Calculated properties

formula; case; theory; remark; interfacial Sc–Ti contact density (Sc in the film, Ti in the electrode) [per nm²]; minimum distance between Sc in the film and Ti in the electrode [angstrom]; average Sc(film)–Ti(electrode) contact distance [angstrom]; interfacial Al–Ti contact density (Al in the film, Ti in the electrode) [per nm²]; minimum distance between Al in the film and Ti in the electrode [angstrom]; average Al(film)–Ti(electrode) contact distance [angstrom]
shorted thin-film capacitor of wurtzite-structured Al0.67Sc0.33N(0001) with Ti-terminated TiN(111) as top and bottom electrodes; 8 cation planes thick, ordered alloy with zigzag chains of the rarer cation, at -1% biaxial strain, rock-salt TiN strained to fit the film, abrupt single-domain model, at the interface that the polarization points toward; r2SCAN+rVV10; "not checked against measurements; the electrode is strained by up to 6.5%"; 25.8; 2.77; 3.67; 22.1; 3.01; 3.03